DFT results

[r2SCAN+rVV10] a single Re adatom on Rh(100) (remark: the adatom is metastable, as it's lower once it enters or rearranges the surface): distance to the nearest Rh atom (at its lowest site) = 2.37 Å, height above the clean surface's outermost atom (at its lowest site) = 1.44 Å, Bader charge (at its lowest site) = 0.44 e, magnitude of its Hirshfeld spin moment (at its lowest site) = 0.94 μB